DFT results

- N_O near the a-SiO₂/a-InGaZnO₄ interface (model 2), d_int = 1.5 Å (in a-InGaZnO₄, from interface #1): HISS (remark: one site in one model; the defect moves or rebonds away from this site; an unsure charge correction; the same calculation in HSE06 missed its lab check) (+4/0) charge transition level above the a-InGaZnO₄ VBM 2.40 eV